Calculated properties

r2SCAN run on Ti2Co3NiGe4 (space group C222) finished: density of states within about 0.4 eV of the Fermi energy = 0.743 states/eV per atom
rev-vdW-DF2 run on BaPt4In (space group F-43m), In_{Pt}^0 center, 24-atom supercell finished: density of states within about 0.4 eV of the Fermi energy = 0.374 states/eV per atom
LDA run on Ru5Ir2Ni3 (space group P3m1), Mo_{Ru} center (site 5 of 5), 20% Mo-doped finished: density of states within about 0.4 eV of the Fermi energy = 1.204 states/eV per atom, degree of spin polarisation around EF = -17.01 %, net spin magnetic moment per cell = 1.328 Bohr magnetons, maximum local spin moment = 0.532 Bohr magnetons
rVV10 run on 1T-VSe2, Ge_{Se} center, 1 out of 18 finished: density of states within about 0.4 eV of the Fermi energy = 0.688 states/eV per atom, degree of spin polarisation around EF = 7.45 %, net spin magnetic moment per cell = 4.921 Bohr magnetons, maximum local spin moment = 1.119 Bohr magnetons
HSE12 run on Mn5Si3-type Zr5Si3 (space group P63/mcm), Nb substituting for Zr (8-fold site), 1 in 20 finished: density of states within about 0.4 eV of the Fermi energy = 0.338 states/eV per atom
HISS run on Ba2Zn2SiSn (space group P-6m2) finished: density of states within about 0.4 eV of the Fermi energy = 0.231 states/eV per atom
r2SCAN run on Ta3NiS6 (space group P6322), V_{Ta}^0 center (site 1 of 2), 40-atom supercell finished: density of states within about 0.4 eV of the Fermi energy = 0.324 states/eV per atom, degree of spin polarisation around EF = 5.07 %, net spin magnetic moment per cell = 6.415 Bohr magnetons, maximum local spin moment = 1.187 Bohr magnetons
BEEF-vdW run on Nb9Mo7 (space group Pm-3m) finished: density of states within about 0.4 eV of the Fermi energy = 0.788 states/eV per atom
HSE06 run on V8CdIr7 (space group C2/m), far pair finished: density of states within about 0.4 eV of the Fermi energy = 0.607 states/eV per atom
LDA run on LaRh3Ga2 (space group P6/mmm), Hg substituting for Ga, 16.7% Hg finished: density of states within about 0.4 eV of the Fermi energy = 0.522 states/eV per atom
r2SCAN run on Y3Ru2Au (space group P4/mmm), Li_{Au} center, 1 out of 4 finished: density of states within about 0.4 eV of the Fermi energy = 0.497 states/eV per atom
PBEsol run on Hf2CoAl8 (space group Cmmm), In substituting for Al (site 1 of 3), 1 in 24 finished: density of states within about 0.4 eV of the Fermi energy = 0.376 states/eV per atom
r2SCAN run on L10 MnPd (space group P4/mmm), As substituting for Pd, 1 in 16 finished: density of states within about 0.4 eV of the Fermi energy = 0.377 states/eV per atom, net spin magnetic moment per cell = 0.000 Bohr magnetons, maximum local spin moment = 4.224 Bohr magnetons
r2SCAN+D3(BJ) run on Hf2Te3Se (space group Pm) finished: density of states within about 0.4 eV of the Fermi energy = 0.162 states/eV per atom, enthalpy of mixing ΔH_mix from the R-3m end members HfSe2 and HfTe2 = 7.615 meV/atom
HISS run on Sn2Ge3 (space group C2/m) finished: density of states within about 0.4 eV of the Fermi energy = 0.035 states/eV per atom
HSE06 run on WMoSn (space group I4/mmm) finished: density of states within about 0.4 eV of the Fermi energy = 0.249 states/eV per atom